Crystal & System & Functional & Remark & Impurity segregation energy from the most stable site in the ruthenium bulk (negative if the impurity is bound) [eV] \\
\hline
interstitially dissolved nitrogen at the asymmetric 70° boundary between (10 -6 -4 1) and (8 -6 -2 -9) facing planes in hcp ruthenium & site ranked 1 of 130 from the most stable by a learned potential, 0.99 solute atoms per nm² & r²SCAN & not checked against measurements & -2.23 \\